Calculated properties

When tetragonal RuO$_2$ (#136) is calculated with HISS, the density of electronic states g(E) within roughly 0.4 eV on either side of the Fermi level is 0.093 states/eV per atom.
We ran MACE-MPA-0 (machine-learned potential) on Zn substituting for Si (site 4 of 5) in SiC (P3m1) (1 in 20) and found that its ΔE$_{sub}$ is 3.26 eV.